Computed values

Task: estimate the PBEsol result for ScTiP2 in P4/mmm.
Answer: density of states within about 0.2 eV of the Fermi level 0.469 states/eV per atom, mean Fermi velocity 5.034 10⁵ m/s, shear modulus (Hill average) 76.33 GPa, Young's modulus (Hill average) 189.7 GPa, elastic constant C11 218.1 GPa and elastic constant C12 111.1 GPa

Task: estimate the HSE03 result for Mo$_{3}$Ti in Immm.
Answer: density of states within about 0.2 eV of the Fermi level 0.495 states/eV per atom and mean Fermi velocity 5.746 10⁵ m/s

Task: estimate the vdW-DF3-opt2 result for ZrSc$_{2}$N$_{2}$ in R$\bar{3}$m.
Answer: density of states within about 0.2 eV of the Fermi level 0.479 states/eV per atom

Task: estimate the HSE06 result for ErSi$_{2}$ in I4$_{1}$/amd (remark: doubtful: it relaxed to a cell whose proportions differ from the given one's by over 8%).
Answer: density of states within about 0.2 eV of the Fermi level 0.808 states/eV per atom, spin polarisation near the Fermi level -70.16 % and largest spin moment on one atom 2.298 μB

Q: What does HSE06 give for Cu$_{2}$AgBr$_{4}$ in I$\bar{4}$?
A: The density of states within about 0.2 eV of the Fermi level is 0.756 states/eV per atom.

Q: What does LDA give for In$_{2}$Pt in Fm$\bar{3}$m (+2.4% biaxial strain parallel to (111), zero out-of-plane strain)?
A: The density of states within about 0.2 eV of the Fermi level is 0.388 states/eV per atom, the mean Fermi velocity is 11.10 10⁵ m/s, the energy relative to the unstrained cell is 18.53 meV/atom and the mean in-plane stress, positive in tension is 5.512 GPa.

Task: estimate the LDA result for Al$_{2}$Rh$_{3}$Fe in P4/mmm (-3% [100] uniaxial strain).
Answer: density of states within about 0.2 eV of the Fermi level 0.519 states/eV per atom, spin polarisation near the Fermi level -59.36 % and largest spin moment on one atom 3.000 μB

Q: What does r²SCAN give for BaCaZnAg in Amm2?
A: The density of states within about 0.2 eV of the Fermi level is 0.684 states/eV per atom, the mean Fermi velocity is 4.182 10⁵ m/s, the Drude plasma energy (mean over directions) is 3.545 eV and the resistivity times mean free path, ρλ (mean over directions) is 21.90 10⁻¹⁶ Ω m².

Task: estimate the HSE06 result for Sn$_{2}$InAu in P4mm (remark: doubtful: it relaxed to a cell whose proportions differ from the given one's by over 8%).
Answer: density of states within about 0.2 eV of the Fermi level 0.398 states/eV per atom and mean Fermi velocity 10.20 10⁵ m/s

Measurements on unstrained FeGe (hexagonal, P6/mmm) find an ordered moment of 1.67 μB (for Fe, 4.2 K).
Q: What does r2SCAN-L give for hexagonal FeGe in P6/mmm ((10$\bar{1}$0) plane strained biaxially by -3%)?
A: The density of states within about 0.2 eV of the Fermi level is 0.782 states/eV per atom, the spin polarisation near the Fermi level is -35.82 % and the largest spin moment on one atom is 1.598 μB.

Task: estimate the HISS result for TaPd2 in Immm (-0.75% uniaxial strain along [001]) (remark: doubtful: it relaxed to a cell whose proportions differ from the given one's by over 8%).
Answer: density of states within about 0.2 eV of the Fermi level 0.426 states/eV per atom, mean Fermi velocity 5.801 10⁵ m/s, energy relative to the unstrained cell 0.802 meV/atom and uniaxial stress, positive in tension -2.045 GPa

Q: What does HSE06 give for Al$_{2}$NiCo in P4/mmm?
A: The density of states within about 0.2 eV of the Fermi level is 0.223 states/eV per atom and the mean Fermi velocity is 8.570 10⁵ m/s.

Task: estimate the LDA result for ZrPt in Pmma (on the lattice of TiPt).
Answer: density of states within about 0.2 eV of the Fermi level 0.707 states/eV per atom and mean Fermi velocity 4.904 10⁵ m/s

Task: estimate the HSE06 result for In$_{2}$Ni$_{3}$PdZr$_{2}$ in P$\bar{4}$m2.
Answer: density of states within about 0.2 eV of the Fermi level 0.567 states/eV per atom

Q: What does BLYP give for PdSc in Pm$\bar{3}$m?
A: The density of states within about 0.2 eV of the Fermi level is 0.720 states/eV per atom and the mean Fermi velocity is 5.901 10⁵ m/s.

Q: What does optPBE-vdW give for Ni$_{2}$BaP$_{2}$ in I4/mmm (at p = 3 GPa)?
A: The density of states within about 0.2 eV of the Fermi level is 0.746 states/eV per atom.